At the r2SCAN+rVV10 level, monoclinic gadolinium borate [P21/c, No. 14] shows an E_f of -3.33 eV/atom.

According to r2SCAN+rVV10, trigonal Rb2PaTaSe6 [P-3m1, No. 164] (without spin polarization) has a mean atomic volume of 31.3 Å³ per atom.